DFT results

ωB97M-V//ωB97X-D3(BJ) gives gas-phase RuO2(OH)⁺ production via e⁻ + RuO2(OH)2 → RuO2(OH)⁺ + OH + 2e⁻ (remark: not checked against measurements) a thermodynamic energy threshold E_thr at 0 K of 12.84 eV. r2SCAN-D4//ωB97X-D3(BJ) predicts that the gas-phase dissociative ionization e⁻ + WF5(OEt) → WF5⁺ + OEt + 2 e⁻ (remark: not checked against measurements; a structure keeps a stray imaginary mode) has a thermodynamic energy threshold E_thr at 0 K of 12.78 eV. PBE0-D3(BJ)//ωB97X-D3(BJ) gives the gas-phase dissociative electron attachment e⁻ + PCl2(SMe) → PCl(SMe)⁻ + Cl (remark: not checked against measurements) a thermodynamic energy threshold E_thr at 0 K of 1.60 eV. B2GP-PLYP-D3(BJ)//ωB97X-D3(BJ) gives the gas-phase dissociative ionization e⁻ + InH2(hmds) → InH2⁺ + hmds + 2 e⁻ (hmds: bis(trimethylsilyl)amido) (remark: not checked against measurements) a thermodynamic energy threshold E_thr at 0 K of 10.33 eV. CCSD(T)//ωB97X-D3(BJ) predicts that the gas-phase DEA reaction TeBr3 + e⁻ → TeBr2 + Br⁻ (remark: not checked against measurements) has a thermodynamic energy threshold E_thr at 0 K of -2.28 eV. CCSD(T)//ωB97X-D3(BJ) predicts that the gas-phase reaction e + NiCl2(AsH3) → NiCl(AsH3) + Cl⁺ + 2e (remark: not checked against measurements) has a thermodynamic energy threshold E_thr at 0 K of 15.77 eV. CCSD(T)//ωB97X-D3(BJ) predicts that the gas-phase ion-pair formation e⁻ + SiEtF2 → SiF2⁻ + C2H5⁺ + e⁻ (remark: not checked against measurements) has a thermodynamic energy threshold E_thr at 0 K of 9.43 eV. r2SCAN-D4//ωB97X-D3(BJ) predicts that the gas-phase dissociative electron attachment e⁻ + SnH3Et → SnH2Et⁻ + H (remark: not checked against measurements) has a thermodynamic energy threshold E_thr at 0 K of 1.39 eV. PBE0-D3(BJ)//ωB97X-D3(BJ) predicts that dissociative electron capture by Si(SiH3) in the gas phase to form Si⁻ and SiH3 (remark: not checked against measurements) has a thermodynamic energy threshold E_thr at 0 K of 1.07 eV. PBE0-D3(BJ)//ωB97X-D3(BJ) gives electron-impact cracking of SiClBrI gas to SiClI⁺ + Br + 2e⁻ (remark: not checked against measurements) a thermodynamic energy threshold E_thr at 0 K of 11.36 eV. r2SCAN-D4//ωB97X-D3(BJ) predicts that the gas-phase dissociative electron attachment e⁻ + HfCp(OH)3 → Hf(OH)3 + Cp⁻ (remark: not checked against measurements) has a thermodynamic energy threshold E_thr at 0 K of 2.27 eV. ωB97M-V//ωB97X-D3(BJ) predicts that electron-impact cracking of YCl2(NCO) gas to YCl(NCO)⁺ + Cl + 2e⁻ (remark: not checked against measurements) has a thermodynamic energy threshold E_thr at 0 K of 11.78 eV.